DFT results

formula; space group; system; theory; remark; result
pair of neutral C and O atoms in vacuum; -; lowest state found, E(AB) − E(A) − E(B); scalar-relativistic LDA; not checked against measurements; "pair interaction energy at an interatomic distance of 0.6 Å 60.62 eV; pair interaction energy at an interatomic distance of 0.7 Å 21.92 eV; pair interaction energy at an interatomic distance of 0.8 Å 2.134 eV; pair interaction energy at an interatomic distance of 0.9 Å -7.480 eV; pair interaction energy at an interatomic distance of 1 Å -11.64 eV"
OSG network (SiCOH) of composition Si27C18O45H54 with 1.5 silicon atoms per CH3 group; -; reaction Si-CH3 + H2S → Si-SH + CH4 of one molecule with one Si-CH3 bond, one site picked for a low-lying TS, d(Si–C) = 1.83 Å, attacked Si bound to 3 O + 1 C, leaving C to 3 H + 1 Si, ∠Si–C–X = 111°, 111°, 111°; r2SCAN on r2SCAN+rVV10 geometries; "the same calculation in r2SCAN+rVV10 missed its lab check on reaction energies; the glass is a bond-switching model"; ΔE_rxn (vs. free molecule + empty glass, by-product removed to the gas phase, negative = favourable) -0.61 eV
amorphous indium gallium zinc oxide with an atomic ratio of In:Ga:Zn = 4:2:3; -; "O atom (bonded to 3 In and 1 Zn; 3.14 Å from the defect) at an O vacancy holding two H (charge +2; as one H on metal and a hydroxyl; the missing O was bonded to 3 In; nearest metals In at 2.0 Å, In at 2.2 Å, In at 2.2 Å, Ga at 3.0 Å and Zn at 3.1 Å)"; HSE06 on r2SCAN geometries; "such values missed their lab check; a learned potential made the glass"; ¹⁷O NMR quadrupolar coupling parameter C_Q -3.95 MHz
Magnéli phase Ti5O9; -; -; rev-vdW-DF2; open d shells are described poorly without a U; "nearest-neighbor O-O distance 2.594 Å; shortest oxygen-titanium distance 1.863 Å; nearest-neighbor Ti-Ti distance 2.804 Å"
monoclinic HfO2; P21/c; interstitial H next to interstitial N, charge -1, spin 1/2, about C1 symmetry, nucleus: O with 4 Hf at 2.10 to 2.28 Å and 1 H at 2.20 Å, 2.58 Å from the atom with the most spin; r2SCAN on HSE06 geometries; "this charge is never the stable one; in a test radical the isotropic part was over 25% off the all-electron value"; "¹⁷O isotropic hyperfine coupling constant -11.0 MHz; anisotropic ¹⁷O hyperfine coupling constant b (A∥ = a + 2b) -3.07 MHz"
reaction RhO(chd)* → Rh(chd)* + O* on Rh(211); -; chd: 1,3-cyclohexadiene; r2SCAN+rVV10//rev-vdW-DF2; "this method puts whole depositions too far uphill; the slab's lower magnetic state isn't used"; surface reaction energy ΔE, each adsorbate in its own cell -0.38 eV
methylated amorphous SiO2 with 2.8 Si-CH3/nm² and 1.4 OH/nm² (model of SiOCH); -; Si2H6 adsorbed, in-plane cell area 1.45 nm², pressure of the gas 10 Pa; transition-state theory on r2SCAN+rVV10; "not checked against measurements; one patch of a glass that a learned potential made; the slab may have a lower form"; log10 θeq of the intact molecule at 250 °C, neglecting reactions -7.9
fcc gold; -; migration of the Ag_Au–V_Au pair, path: the lowest for long-range travel; DFT (r2SCAN); "a rival form or path lies close; the same calculation in PBEsol missed its lab check"; "migration volume (positive if pressure raises the barrier) 2.9 Å3; biaxial strain sensitivity of the activation energy for migration, (111) plane, tension positive, signed minimum over orientations -27 meV/%; maximum ∂Em/∂ε_biax over orientations, (111) plane, tensile strain positive -4 meV/%; lowest (signed) strain coefficient of the migration energy among orientations, under uniaxial tension along [100] -47 meV/%; largest (most positive) strain coefficient of the migration energy among orientations, under uniaxial tension along [100] 21 meV/%"
amorphous indium gallium zinc oxide with an atomic ratio of In:Ga:Zn = 1:2:1; -; "O atom (neighbours Ga at 1.83 Å (which has 4 O), Ga at 1.85 Å (3 O); 2.67 Å from the defect) at interstitial H (charge -1; as H on metal; nearest metals Ga at 1.5 Å, Ga at 2.7 Å, In at 2.8 Å, Ga at 3.0 Å and Ga at 3.0 Å)"; HSE06 on r2SCAN geometries; "such values missed their lab check; a learned potential made the glass; usually not the lowest form at this charge; includes a lasting rearrangement of the glass; the sign means little, as η is near 1"; "¹⁷O NMR quadrupolar coupling parameter C_Q 4.87 MHz; EFG asymmetry parameter η 0.96"
gas-phase dissociation AlH2(NEtMe) → AlH(NEtMe) + H; -; -; CCSD(T)//ωB97X-D3(BJ); not checked against measurements; bond dissociation energy (BDE) at 0 K 3.67 eV
NH2/NH3-terminated AlN(0001) (3:1, one adsorbate on each top Al atom); -; "F atom (in C4HF5; bonded to C; F-C 1.32 Å; one of 2 alike) of reacted hexafluorobutadiene (split into C4HF5 (with H from the slab, on N) and F (with no bond to the surface)), θ = 1.00 nm⁻²"; r2SCAN on r2SCAN+rVV10 geometries; "the slab has an unscreened polarization field; other products may be lower"; "ground-state q_Bader(F) -0.66 e; QTAIM charge of F in the presence of the core hole, including the hole's charge 0.07 e; Bader electrons gained by the adsorbate upon core-hole creation (overestimates the charge transfer) 0.23; initial-state F 1s CLS range over like atoms (max − min) 0.14 eV"
bare Ru(0001); -; "reaction Ru(cymene)(chd) → C16H21Ru* + H* (by C-H scission; Ru(cymene)(chd) = (1,3-cyclohexadiene)(p-cymene)ruthenium) at a full inhibitor layer of acetic acid (bound by AcOH → C2H3O2* + ½ H2; 7.6 per nm²), 1.57 nm² cell, gas at 10 Pa"; transition-state theory on optB88-vdW//r2SCAN+rVV10; "not checked against measurements; from a constrained structure, not a true saddle; the inhibitors move aside, over an unknown barrier; with estimated vibrations"; log10(k/s⁻¹) from the adsorbed state at 250 °C -32.2
ZB indium monophosphide; -; point defect Zr_In, +1 charge state, 1 × 10²⁰ defects per cm³, excluding phonon scattering by free carriers; PBEsol (partly with r2SCAN force constants) + T-matrix and Boltzmann transport; "the same calculation in r2SCAN missed its lab check on dopants that give free carriers; the defect's scattering is probably a little low"; "mean phonon-defect scattering rate τ⁻¹ at 0.5 THz from the force-constant perturbation VK alone 0.11 ns⁻¹; mean phonon-defect scattering rate τ⁻¹ at 1 THz from the force-constant perturbation VK alone 3.3 ns⁻¹; mean phonon-defect scattering rate τ⁻¹ at 1.5 THz from the force-constant perturbation VK alone 35 ns⁻¹; mean phonon-defect scattering rate τ⁻¹ at 2 THz from the force-constant perturbation VK alone 46 ns⁻¹; mean phonon-defect scattering rate τ⁻¹ at 3 THz from the force-constant perturbation VK alone 2.1 ns⁻¹"
wolfram (W); Im-3m; S bound to a monovacancy, equilibrated vacancies, P_S2 = 1 bar, provided no compound phase forms; r2SCAN+rVV10 on rescaled r2SCAN geometries; not checked against measurements; "log₁₀ ceq (dissolved S atoms per host atom, T = 100 °C) -29.3; log₁₀ ceq (dissolved S atoms per host atom, T = 400 °C) -17.8; log₁₀ ceq (dissolved S atoms per host atom, T = 800 °C) -12.4"
atomic O adsorbed on bare hexagonal La2O3(0001); -; θ = 0.83 nm⁻²; HSE06-D3//r2SCAN+rVV10; not checked against measurements; "adsorption energy, defined as E(adsorbate/surface) − E(surface) − E(free adsorbate) -2.71 eV; adsorption energy referenced to half a gas-phase O2 molecule 0.01 eV"
nickel disilicide (NiSi2); Fm-3m; random substitution of silicon by boron, 4% of Si sites, equivalent to 2.9 per 100 total lattice sites; DFT (PBEsol); -; "root-mean-square displacement of atoms from their ideal lattice positions 0.05 Å; largest principal strain against the perfect crystal at equal volume (in any cell, uncertain by up to 2 points) 0.5 %"
Ba3Rh4Ge16; I4/mmm; r2SCAN structure; DFT (PBEsol); -; "ballistic conductance per unit area across the (001) plane 0.244 ×10¹⁵ S/m²; ballistic conductance per unit area across the (100) plane 0.380 ×10¹⁵ S/m²; ballistic conductance per unit area across the (110) plane 0.372 ×10¹⁵ S/m²; ballistic conductance per unit area across the (101) plane 0.372 ×10¹⁵ S/m²; ballistic conductance per unit area across the (111) plane 0.369 ×10¹⁵ S/m²"
monoclinic zirconium oxide; P21/c; point defect F_i, spin magnetic moments of 1 and 0 μB in charge states 0 and -1, respectively, metastable in charge state -1; DFT (r2SCAN); "from an extrapolated curve; such values missed their lab check"; "reorganisation energy λ for q = 0, starting at the q = -1 equilibrium geometry 1.26 eV; SHR in charge state 0, from the geometry of charge state -1 36"
one H2 molecule on free-standing monolayer 1H-MoS2 with one Mo vacancy; -; at the equilibrium physisorption geometry; r2SCAN+rVV10; the molecule can also react with the sheet; "center-of-mass distance from the midplane of the sheet 4.68 Å; lateral distance of the center of mass from the defect center 0.06 Å; acute angle between the molecule's axis and the sheet's normal 5 degrees; QTAIM charge of the molecule 0.00 e; shortest H(molecule)–S(sheet) distance 3.32 Å; H-H bond length in the molecule 0.743 Å"
gas-phase reaction Al(CH2CHCH2)(N(CH3)2)2 → Al(CH2CHCH2)(N(CH3)2) + N(CH3)2; -; -; a collision-limit estimate on PBE0-D3(BJ) with Lindemann falloff; not checked against measurements; lg(k_upper / s⁻¹) at 300 °C, 100 Pa of N2 -12.9
reaction in water in which ethaneperoxoic acid oxidizes the germanium cluster model Ge(GeH3)2F-H at its Ge–H bond; -; stepwise oxidative pathway, 1 M etchant, 3 added explicit waters; ωB97M-V/C-PCM//B3LYP-D4; "this method missed its lab check; B3LYP-D4 and ωB97M-V disagree, so the saddle may be misplaced; probably too high, as this functional overestimates saddles with a long O-O bond; ωB97M-V's barriers for Ge and SiGe are far above those from measured etch rates"; "activation free energy at 25 °C (largest rise from the reactants or any earlier minimum) 130.9 kJ mol⁻¹; log10(k_Eyring/s⁻¹) per bond at 25 °C with 1 mol/L etchant -10.1"
amorphous Si3N4 film surface with NH2 and NH site densities of 4.3 and 4.3 nm⁻², respectively; -; bis(diethylamino)silane adsorbed, lateral cell area: 2.33 nm²; transition-state theory on HSE06-D3(BJ)//r2SCAN+rVV10; "not checked against measurements; one patch of a glass that a learned potential made; the slab has a lower form"; "Ea(molecular desorption, 250 °C) in the Arrhenius rate law 0.90 eV; base-10 logarithm of the rate constant for desorption of the intact molecule in s⁻¹ at 150 °C 8.1; base-10 logarithm of the rate constant for desorption of the intact molecule in s⁻¹ at 250 °C 10.2; base-10 logarithm of the rate constant for desorption of the intact molecule in s⁻¹ at 350 °C 11.6; base-10 logarithm of the rate constant for desorption of the intact molecule in s⁻¹ at 450 °C 12.5"
bare Cu(111); -; ordered monolayer of the thiol C12H26S (R-SH → RS* + ½ H2, R = dodecyl), 4.55 molecules per nm², 1 per cell; r2SCAN+rVV10 on rev-vdW-DF2 geometries; "not checked against measurements; without the metal adatoms that real thiolates bind"; monolayer formation energy per molecule from the uncoated substrate and the vapor (negative values favorable) -2.26 eV
amorphous indium gallium zinc oxide with an atomic ratio of In:Ga:Zn = 1:1:2; -; O atom (bonded to 2 In and 1 Ga at 1.92 to 2.17 Å), pristine, quenched model 2; HSE06 on r2SCAN geometries; "such values missed their lab check; a learned potential made the glass; the sign means little, as η is near 1"; ¹⁷O NMR quadrupolar coupling parameter C_Q 3.81 MHz
gas-phase reaction SnF2(OH)2 → SnF2(OH) + OH; -; -; a collision-limit estimate on r2SCAN-D4//PBE0-D3(BJ); not checked against measurements; "log₁₀ of the upper-bound high-pressure-limit rate coefficient in s⁻¹ at 200 °C -19.8; log₁₀ of the upper-bound high-pressure-limit rate coefficient in s⁻¹ at 300 °C -13.2; log₁₀ of the upper-bound high-pressure-limit rate coefficient in s⁻¹ at 400 °C -8.6"
BH2OC(CH3)(CHC(CH3)(O)) on the (321) surface of molybdenum; -; -; detailed balance with unit sticking on rev-vdW-DF2; this method missed its lab check on binding energies; "log10(kd/s⁻¹) for desorption at 200 °C -19.7; log10(kd/s⁻¹) for desorption at 300 °C -12.9; log10(kd/s⁻¹) for desorption at 400 °C -8.2"
low-density amorphous InGaZnO4 (5.24 g/cm³); -; "O atom (neighbours Ga at 1.91 Å (which has 4 O), Zn at 1.92 Å (4 O), Ga at 1.94 Å (4 O), Zn at 2.43 Å (4 O); 2.71 Å from the defect) at an O vacancy (charge +2; the missing O was bonded to 2 In and 2 Zn; nearest metals In at 2.0 Å, Zn at 2.2 Å, Zn at 2.3 Å, Ga at 3.4 Å and Ga at 3.8 Å)"; HSE06 on r2SCAN geometries; "such values missed their lab check; a learned potential made the glass; includes a lasting rearrangement of the glass"; "¹⁷O NMR quadrupolar coupling parameter C_Q 3.99 MHz; EFG asymmetry parameter η 0.06"
rock salt magnesium monoxide; -; point defect Zn_i, +2 charge state, 1 × 10²⁰ defects per cm³, excluding phonon scattering by free carriers; HSE06 (partly with r2SCAN force constants) + T-matrix and Boltzmann transport; "the same calculation in r2SCAN missed its lab check on dopants that give free carriers; the defect's scattering is probably a little low"; "drop in κ_lat at room temperature 43 %; added lattice thermal resistivity Δ(1/κL) at room temperature 14 m K/kW"
pair of neutral Cr and Ag atoms in vacuum; -; lowest electronic state found, head-on collision, vs. center-of-mass energy; scalar-relativistic r2SCAN; not checked against measurements; "closest-approach distance at 1 eV 1.945 Å; closest-approach distance at 3 eV 1.811 Å; closest-approach distance at 10 eV 1.583 Å; closest-approach distance at 30 eV 1.339 Å; closest-approach distance at 100 eV 1.054 Å; closest-approach distance at 300 eV 0.818 Å"
formation of [Ag(NH2OH)(H2O)3]⁺ from [Ag(H2O)5]⁺ and NH2OH in water with loss of 2 H2O; -; ligand, in any protonation state: hydroxylamine; ωB97M-V/C-PCM//B3LYP-D4 with no outer waters; "the same calculation in ωB97M-V/SMD missed its lab check; a structure keeps a stray imaginary mode"; log10 of the association constant at 25 °C 3.7
monoclinic (P21/c) HfO2 with V on 3.12% of the cation sites and N on 1.56% of the anion sites; -; stress-free, one quasi-random Hf31VO63N cell; DFT (PBEsol); not checked against measurements; ΔE vs. Pca2_1 -61.9 meV per formula unit
cleavage of Al(C2H5)2Br* into Al(C2H5)Br* and C2H5* on γ-TiAl(110) terminated by Al; -; -; rev-vdW-DF2; this method puts whole depositions too far uphill; surface reaction energy ΔE, each adsorbate in its own cell -0.04 eV